Relaxed structures from a DFT study of atomic C adsorbed on Ir(211) precovered with 3.7 CHC per nm²

They can include metastable forms and reference structures, such as a clean host or a free molecule. Learned potentials proposed many of the starting structures, and made any amorphous part.

A slab (C9H4Ir72), relaxed in rev-vdW-DF2 with the first 36 atoms held:
85
Lattice="10.5678 0 0 -2.1136 10.3543 0 0 0 25" pbc="T T F"
Ir 9.511 0.863 6
Ir 7.397 2.589 6
Ir 5.284 4.314 6
Ir 3.17 6.04 6
Ir 1.057 7.766 6
Ir -1.057 9.492 6
Ir 3.523 0 6.788
Ir 1.409 1.726 6.788
Ir -0.705 3.451 6.788
Ir 7.75 5.177 6.788
Ir 5.636 6.903 6.788
Ir 3.523 8.629 6.788
Ir 5.988 0.863 7.575
Ir 3.875 2.589 7.575
Ir 1.761 4.314 7.575
Ir -0.352 6.04 7.575
Ir 8.102 7.766 7.575
Ir 5.988 9.492 7.575
Ir 0 0 8.363
Ir 8.454 1.726 8.363
Ir 6.341 3.451 8.363
Ir 4.227 5.177 8.363
Ir 2.114 6.903 8.363
Ir 0 8.629 8.363
Ir 2.466 0.863 9.151
Ir 0.352 2.589 9.151
Ir 8.806 4.314 9.151
Ir 6.693 6.04 9.151
Ir 4.579 7.766 9.151
Ir 2.466 9.492 9.151
Ir 7.045 0 9.938
Ir 4.932 1.726 9.938
Ir 2.818 3.451 9.938
Ir 0.705 5.177 9.938
Ir -1.409 6.903 9.938
Ir 7.045 8.629 9.938
Ir 9.504 0.855 10.663
Ir 7.388 2.578 10.692
Ir 5.275 4.303 10.654
Ir 3.165 6.03 10.694
Ir 1.046 7.754 10.665
Ir -1.069 9.482 10.698
Ir 1.397 1.715 11.469
Ir 9.839 3.442 11.501
Ir 7.746 5.157 11.486
Ir 5.632 6.895 11.486
Ir 3.518 8.608 11.496
Ir 1.391 10.344 11.464
Ir 5.985 0.836 12.255
Ir 3.874 2.604 12.261
Ir 1.744 4.321 12.266
Ir -0.335 6.059 12.259
Ir 8.098 7.76 12.297
Ir 6.007 9.505 12.251
Ir 10.534 0.03 13.104
Ir 8.475 1.69 13.119
Ir 6.304 3.473 13.088
Ir 4.266 5.151 13.092
Ir 2.084 6.929 13.129
Ir 0.028 8.613 13.102
Ir 0.382 2.591 13.809
Ir 6.707 6.03 13.796
Ir 2.433 9.524 13.798
Ir 2.432 0.841 13.915
Ir 4.514 7.676 14.017
Ir 8.711 4.193 14.075
Ir 4.869 1.688 14.556
C 7.472 2.734 14.604
Ir 2.787 3.411 14.553
C 3.337 6.184 14.604
C -0.86 9.746 14.607
Ir 6.985 0.043 14.656
Ir 0.758 5.167 14.686
Ir -1.379 6.948 14.682
Ir 7.116 8.61 14.656
C 6.726 1.938 15.525
C 2.691 5.287 15.515
C 5.384 8.735 15.455
C -1.553 8.877 15.517
C 9.424 5.055 15.634
C -0.399 5.952 16.318
H 6.79 2.08 16.612
H 2.837 5.376 16.6
H -1.46 9.01 16.603
H -0.173 6.23 17.344

A slab (C9H4Ir72), relaxed in rev-vdW-DF2 with the first 36 atoms held:
85
Lattice="10.5678 0 0 -2.1136 10.3543 0 0 0 25" pbc="T T F"
Ir 9.511 0.863 6
Ir 7.397 2.589 6
Ir 5.284 4.314 6
Ir 3.17 6.04 6
Ir 1.057 7.766 6
Ir -1.057 9.492 6
Ir 3.523 0 6.788
Ir 1.409 1.726 6.788
Ir -0.705 3.451 6.788
Ir 7.75 5.177 6.788
Ir 5.636 6.903 6.788
Ir 3.523 8.629 6.788
Ir 5.988 0.863 7.575
Ir 3.875 2.589 7.575
Ir 1.761 4.314 7.575
Ir -0.352 6.04 7.575
Ir 8.102 7.766 7.575
Ir 5.988 9.492 7.575
Ir 0 0 8.363
Ir 8.454 1.726 8.363
Ir 6.341 3.451 8.363
Ir 4.227 5.177 8.363
Ir 2.114 6.903 8.363
Ir 0 8.629 8.363
Ir 2.466 0.863 9.151
Ir 0.352 2.589 9.151
Ir 8.806 4.314 9.151
Ir 6.693 6.04 9.151
Ir 4.579 7.766 9.151
Ir 2.466 9.492 9.151
Ir 7.045 0 9.938
Ir 4.932 1.726 9.938
Ir 2.818 3.451 9.938
Ir 0.705 5.177 9.938
Ir -1.409 6.903 9.938
Ir 7.045 8.629 9.938
Ir 9.502 0.859 10.663
Ir 7.399 2.59 10.686
Ir 5.281 4.301 10.655
Ir 3.168 6.024 10.676
Ir 1.053 7.764 10.66
Ir -1.075 9.484 10.678
Ir 1.396 1.707 11.483
Ir 9.852 3.441 11.48
Ir 7.745 5.169 11.473
Ir 5.626 6.889 11.499
Ir 3.521 8.61 11.504
Ir 1.392 10.343 11.484
Ir 1.754 4.313 12.245
Ir 5.982 0.833 12.257
Ir 3.893 2.588 12.263
Ir -0.363 6.026 12.269
Ir 8.087 7.764 12.268
Ir 5.99 9.518 12.251
Ir 10.524 0.018 13.097
Ir 8.481 1.707 13.127
Ir 6.323 3.479 13.099
Ir 4.26 5.133 13.083
Ir 2.109 6.89 13.115
Ir -0.012 8.625 13.108
Ir 0.359 2.623 13.81
Ir 6.744 6.022 13.801
Ir 2.403 0.869 13.944
Ir 8.774 4.265 13.908
Ir 2.41 9.485 13.949
Ir 4.539 7.658 14.038
Ir 2.765 3.409 14.545
Ir 4.881 1.686 14.554
C 7.552 2.823 14.621
C 3.39 6.13 14.618
C 1.245 7.993 14.628
Ir 7.1 8.587 14.648
C -0.929 9.786 14.623
Ir 6.982 0.061 14.655
Ir 0.726 5.191 14.671
Ir -1.37 6.933 14.688
C 6.768 1.989 15.491
C 2.694 5.247 15.518
C 0.539 7.1 15.537
C 5.375 8.754 15.463
C -1.618 8.889 15.522
H 6.795 2.115 16.583
H 2.822 5.334 16.607
H 0.654 7.225 16.625
H -1.54 9.022 16.611

A slab (C9H4Ir72), relaxed in rev-vdW-DF2 with the first 36 atoms held:
85
Lattice="10.5678 0 0 -2.1136 10.3543 0 0 0 25" pbc="T T F"
Ir 9.511 0.863 6
Ir 7.397 2.589 6
Ir 5.284 4.314 6
Ir 3.17 6.04 6
Ir 1.057 7.766 6
Ir -1.057 9.492 6
Ir 3.523 0 6.788
Ir 1.409 1.726 6.788
Ir -0.705 3.451 6.788
Ir 7.75 5.177 6.788
Ir 5.636 6.903 6.788
Ir 3.523 8.629 6.788
Ir 5.988 0.863 7.575
Ir 3.875 2.589 7.575
Ir 1.761 4.314 7.575
Ir -0.352 6.04 7.575
Ir 8.102 7.766 7.575
Ir 5.988 9.492 7.575
Ir 0 0 8.363
Ir 8.454 1.726 8.363
Ir 6.341 3.451 8.363
Ir 4.227 5.177 8.363
Ir 2.114 6.903 8.363
Ir 0 8.629 8.363
Ir 2.466 0.863 9.151
Ir 0.352 2.589 9.151
Ir 8.806 4.314 9.151
Ir 6.693 6.04 9.151
Ir 4.579 7.766 9.151
Ir 2.466 9.492 9.151
Ir 7.045 0 9.938
Ir 4.932 1.726 9.938
Ir 2.818 3.451 9.938
Ir 0.705 5.177 9.938
Ir -1.409 6.903 9.938
Ir 7.045 8.629 9.938
Ir 9.503 0.859 10.665
Ir 7.391 2.579 10.695
Ir 5.273 4.303 10.653
Ir 3.16 6.029 10.694
Ir 1.043 7.751 10.667
Ir -1.068 9.483 10.7
Ir 1.398 1.716 11.473
Ir 9.834 3.444 11.503
Ir 7.742 5.16 11.472
Ir 5.627 6.898 11.477
Ir 3.515 8.611 11.496
Ir 1.394 10.348 11.461
Ir 6.003 9.518 12.249
Ir 5.986 0.84 12.258
Ir 3.883 2.602 12.258
Ir 1.731 4.313 12.271
Ir -0.335 6.052 12.27
Ir 8.089 7.765 12.278
Ir 10.531 0.031 13.11
Ir 8.48 1.716 13.132
Ir 6.311 3.477 13.094
Ir 4.259 5.153 13.088
Ir 2.082 6.932 13.128
Ir 0.016 8.604 13.108
Ir 0.382 2.587 13.819
Ir 6.678 6.038 13.77
Ir 2.427 9.524 13.798
Ir 2.423 0.821 13.925
Ir 4.502 7.683 14.017
Ir 8.711 4.247 14.095
Ir 2.804 3.389 14.549
Ir 4.871 1.688 14.556
C 7.489 2.743 14.615
C 3.334 6.185 14.604
Ir 9.097 6.897 14.63
Ir 7.092 8.62 14.647
C -0.869 9.707 14.618
Ir 6.982 0.053 14.656
Ir 0.799 5.123 14.677
C 6.727 1.949 15.527
C 2.722 5.262 15.51
C 5.369 8.747 15.461
C -1.578 8.84 15.518
C -0.62 5.328 15.896
C 8.591 5.256 15.957
H 6.782 2.08 16.616
H 2.847 5.34 16.598
H -1.496 8.954 16.607
H 7.853 5.166 16.75

A slab (C8H4Ir72), relaxed in rev-vdW-DF2 with the first 36 atoms held:
84
Lattice="10.5678 0 0 -2.1136 10.3543 0 0 0 25" pbc="T T F"
Ir 9.511 0.863 6
Ir 7.397 2.589 6
Ir 5.284 4.314 6
Ir 3.17 6.04 6
Ir 1.057 7.766 6
Ir -1.057 9.492 6
Ir 3.523 0 6.788
Ir 1.409 1.726 6.788
Ir -0.705 3.451 6.788
Ir 7.75 5.177 6.788
Ir 5.636 6.903 6.788
Ir 3.523 8.629 6.788
Ir 5.988 0.863 7.575
Ir 3.875 2.589 7.575
Ir 1.761 4.314 7.575
Ir -0.352 6.04 7.575
Ir 8.102 7.766 7.575
Ir 5.988 9.492 7.575
Ir 0 0 8.363
Ir 8.454 1.726 8.363
Ir 6.341 3.451 8.363
Ir 4.227 5.177 8.363
Ir 2.114 6.903 8.363
Ir 0 8.629 8.363
Ir 2.466 0.863 9.151
Ir 0.352 2.589 9.151
Ir 8.806 4.314 9.151
Ir 6.693 6.04 9.151
Ir 4.579 7.766 9.151
Ir 2.466 9.492 9.151
Ir 7.045 0 9.938
Ir 4.932 1.726 9.938
Ir 2.818 3.451 9.938
Ir 0.705 5.177 9.938
Ir -1.409 6.903 9.938
Ir 7.045 8.629 9.938
Ir 9.498 0.855 10.662
Ir 7.399 2.59 10.685
Ir 5.279 4.3 10.662
Ir 3.165 6.021 10.678
Ir 1.053 7.761 10.665
Ir -1.074 9.482 10.679
Ir 1.394 1.707 11.482
Ir 9.852 3.441 11.482
Ir 7.742 5.164 11.482
Ir 5.62 6.885 11.483
Ir 3.512 8.608 11.492
Ir 1.391 10.34 11.492
Ir 5.977 0.85 12.234
Ir 1.756 4.316 12.25
Ir 8.104 7.761 12.25
Ir 3.892 2.585 12.27
Ir -0.366 6.023 12.269
Ir 5.981 9.508 12.27
Ir 10.531 0.021 13.081
Ir 8.483 1.711 13.118
Ir 6.32 3.477 13.118
Ir 4.255 5.145 13.081
Ir 2.115 6.892 13.117
Ir -0.011 8.627 13.117
Ir 0.358 2.621 13.811
Ir 6.723 6.052 13.81
Ir 8.761 4.259 13.921
Ir 2.398 0.859 13.961
Ir 4.589 7.698 13.961
Ir 2.448 9.47 13.968
Ir 2.768 3.416 14.545
Ir 7.021 8.573 14.545
Ir 4.899 1.656 14.556
C 7.549 2.773 14.621
C 3.43 6.183 14.63
C 1.244 7.995 14.627
C -0.969 9.776 14.629
Ir 4.869 10.309 14.556
Ir 0.732 5.2 14.672
Ir -1.392 6.935 14.672
C 6.813 1.874 15.47
C 2.718 5.276 15.501
C 0.521 7.109 15.532
C -1.715 8.896 15.5
H 6.874 1.949 16.566
H 2.838 5.344 16.592
H 0.623 7.237 16.62
H -1.673 9.028 16.591
